tetragonal Fe₂Ru₉Cu (P4/mmm) by DFT (LDA) -> net magnetic moment 0.00 μB per atom
monoclinic C₆Cl₄S₄ (P2₁/c), under uniaxial strain of +2.4% in the [001] direction by rVV10 -> hole mass (harmonic mean over directions) 2.752 m_e, energy relative to the unstrained cell 0.116 meV/atom, uniaxial stress, positive in tension 0.056 GPa
MgCdZn4Se6 (P3m1), -1.5% uniaxial strain along [1-100] by DFT (r2SCAN) -> mean electron effective mass 0.13 electron masses
rhombohedral Mo₃Rh₂Cu₃ (R32) by DFT (LDA) (remark: doubtful: it includes the strain energy of another functional's geometry) -> formation energy 0.17 eV per atom
orthorhombic CrMoPt₂Ni₁₂ (Cmmm), strained +1.5% in shear between [001] and [010] by DFT-PBEsol -> net magnetic moment 0.06 μB per atom
Na4AlGaF10 (C2/m), +3.6% shear strain between [100] and [010] by hybrid DFT (HSE06) -> computed smallest direct gap 8.254 eV, median energy of the optical transitions 18.15 eV
orthorhombic Li₅NBr₂ (Immm), -1.5% isotropic strain within the (001) plane by DFT (r2SCAN) -> computed smallest direct gap 3.065 eV
monoclinic Ge₂Sn₂TeSSe₂ (Cm), at 2 GPa by r2SCAN+rVV10 -> volume 24.5 Å³ per atom